We ran rev-vdW-DF2 on CH₂CH₂OH* on Mo(110) at an acac precoverage of 2.3 nm⁻² (1.75 nm² cell, acac: acetylacetonate) (remark: the layer has a lower arrangement that the search missed) and found that its shortest bond from adsorbate C to surface Mo is 2.38 Å, its shortest bond from adsorbate H to surface Mo is 2.17 Å, its shortest bond from adsorbate O to surface Mo is 2.23 Å, its longest C-H bond length within the adsorbate is 1.13 Å, its C-C bond length within the adsorbate is 1.52 Å and its C-O bond length within the adsorbate is 1.47 Å.